Computed values

Q: What does HSE06 with r²SCAN's spin-orbit shift give for a CH/hafnium nitride bromide heterobilayer (remark: unreliable, as it has next to no gap)?
A: The calculated lower sheet's gap is 2.97 eV and the calculated upper sheet's gap is 4.32 eV.

Task: estimate the HSE06 with r²SCAN's spin-orbit shift result for SnSe2 on WSeTe (remark: unreliable, as it has next to no gap).
Answer: calculated lower sheet's gap 1.49 eV and calculated upper sheet's gap 1.45 eV

Q: What does HSE06 with r²SCAN's spin-orbit shift give for a PtTeS/PtTeSe heterobilayer?
A: The calculated lower sheet's gap is 1.13 eV and the calculated upper sheet's gap is 1.23 eV.

Q: What does HSE06 with r²SCAN's spin-orbit shift give for a bismuth telluride/MoSi<sub>2</sub>N<sub>4</sub> heterobilayer?
A: The calculated lower sheet's gap is 2.40 eV.

Q: What does HSE06 with r²SCAN's spin-orbit shift give for an antimonene/In2Se3-oct heterobilayer (remark: unreliable, as it has next to no gap)?
A: The calculated lower sheet's gap is 1.50 eV and the calculated upper sheet's gap is 1.47 eV.

Task: estimate the HSE06 with r²SCAN's spin-orbit shift result for a Mo<sub>0.75</sub>W<sub>0.25</sub>Se<sub>2</sub>/hafnium disulfide heterobilayer.
Answer: calculated lower sheet's gap 2.01 eV and calculated upper sheet's gap 1.78 eV

Task: estimate the HSE06 with r²SCAN's spin-orbit shift result for ZrSeS on PtSTe (remark: unreliable, as it has next to no gap).
Answer: calculated lower sheet's gap 1.23 eV and calculated upper sheet's gap 1.38 eV

Q: What does HSE06 with r²SCAN's spin-orbit shift give for a magnesium chloride/phosphorene heterobilayer?
A: The calculated lower sheet's gap is 1.55 eV and the calculated upper sheet's gap is 7.44 eV.

Task: estimate the HSE06 with r²SCAN's spin-orbit shift result for GaGeTe on PtS2.
Answer: calculated lower sheet's gap 2.62 eV and calculated upper sheet's gap 1.58 eV

Q: What does HSE06 with r²SCAN's spin-orbit shift give for ScOBr on HfS2?
A: The calculated lower sheet's gap is 2.01 eV and the calculated upper sheet's gap is 4.83 eV.

Q: What does HSE06 with r²SCAN's spin-orbit shift give for a tin diselenide/BiITe heterobilayer?
A: The calculated lower sheet's gap is 1.17 eV and the calculated upper sheet's gap is 1.45 eV.

Task: estimate the HSE06 with r²SCAN's spin-orbit shift result for a tin monoxide/MgAl<sub>2</sub>Se<sub>4</sub> heterobilayer.
Answer: calculated lower sheet's gap 2.10 eV and calculated upper sheet's gap 3.96 eV

Task: estimate the HSE06 with r²SCAN's spin-orbit shift result for LaOCl on PbI2.
Answer: calculated lower sheet's gap 2.54 eV and calculated upper sheet's gap 5.90 eV

Task: estimate the HSE06 with r²SCAN's spin-orbit shift result for an In2Se3-oct/PbFI heterobilayer.
Answer: calculated lower sheet's gap 2.77 eV and calculated upper sheet's gap 1.50 eV

Q: What does HSE06 with r²SCAN's spin-orbit shift give for a cadmium bromide/In2Se3-oct heterobilayer?
A: The calculated lower sheet's gap is 1.50 eV and the calculated upper sheet's gap is 4.38 eV.

Q: What does HSE06 with r²SCAN's spin-orbit shift give for a PtTeSe/molybdenum sulfide selenide heterobilayer?
A: The calculated lower sheet's gap is 1.94 eV and the calculated upper sheet's gap is 1.13 eV.

Q: What does HSE06 with r²SCAN's spin-orbit shift give for a bismuth oxybromide/zirconium disulfide heterobilayer?
A: The calculated lower sheet's gap is 1.98 eV and the calculated upper sheet's gap is 3.08 eV.

Q: What does HSE06 with r²SCAN's spin-orbit shift give for a tungsten sulfoselenide/HfSSe heterobilayer?
A: The calculated lower sheet's gap is 1.41 eV and the calculated upper sheet's gap is 1.90 eV.

Task: estimate the HSE06 with r²SCAN's spin-orbit shift result for a cadmium bromide/molybdenum disulfide heterobilayer.
Answer: calculated lower sheet's gap 2.07 eV and calculated upper sheet's gap 4.38 eV

Task: estimate the HSE06 with r²SCAN's spin-orbit shift result for a calcium iodide/WSSe heterobilayer.
Answer: calculated lower sheet's gap 1.90 eV and calculated upper sheet's gap 4.65 eV

Q: What does HSE06 with r²SCAN's spin-orbit shift give for CdI2 on SnS2?
A: The calculated lower sheet's gap is 2.46 eV and the calculated upper sheet's gap is 3.12 eV.

Task: estimate the HSE06 with r²SCAN's spin-orbit shift result for a gallium(II) sulfide/MoSTe heterobilayer.
Answer: calculated lower sheet's gap 1.49 eV and calculated upper sheet's gap 3.30 eV

Q: What does HSE06 with r²SCAN's spin-orbit shift give for a zirconium diselenide/lead iodide heterobilayer?
A: The calculated lower sheet's gap is 2.54 eV and the calculated upper sheet's gap is 1.08 eV.

Q: What does HSE06 with r²SCAN's spin-orbit shift give for a bismuth oxychloride/germanium diiodide heterobilayer?
A: The calculated lower sheet's gap is 2.66 eV and the calculated upper sheet's gap is 3.51 eV.

Task: estimate the HSE06 with r²SCAN's spin-orbit shift result for a calcium iodide/WSi<sub>2</sub>N<sub>4</sub> heterobilayer.
Answer: calculated lower sheet's gap 2.73 eV and calculated upper sheet's gap 4.65 eV

Task: estimate the HSE06 with r²SCAN's spin-orbit shift result for a tungsten disulfide/germanium selenide heterobilayer.
Answer: calculated lower sheet's gap 1.82 eV and calculated upper sheet's gap 2.04 eV

Task: estimate the HSE06 with r²SCAN's spin-orbit shift result for a cadmium bromide/tin diselenide heterobilayer.
Answer: calculated lower sheet's gap 1.45 eV and calculated upper sheet's gap 4.38 eV

Q: What does HSE06 with r²SCAN's spin-orbit shift give for WS2 on ZrNCl?
A: The calculated lower sheet's gap is 2.88 eV and the calculated upper sheet's gap is 2.04 eV.

Task: estimate the HSE06 with r²SCAN's spin-orbit shift result for a gallium selenide/zirconium nitride bromide heterobilayer.
Answer: calculated lower sheet's gap 2.58 eV and calculated upper sheet's gap 2.98 eV

Q: What does HSE06 with r²SCAN's spin-orbit shift give for WSe2 on PbI2?
A: The calculated lower sheet's gap is 2.54 eV and the calculated upper sheet's gap is 1.72 eV.

Task: estimate the HSE06 with r²SCAN's spin-orbit shift result for a zirconium nitride chloride/PtTeS heterobilayer.
Answer: calculated lower sheet's gap 1.23 eV and calculated upper sheet's gap 2.88 eV

Q: What does HSE06 with r²SCAN's spin-orbit shift give for a tungsten disulfide/In2Se3-oct heterobilayer?
A: The calculated lower sheet's gap is 1.50 eV and the calculated upper sheet's gap is 2.04 eV.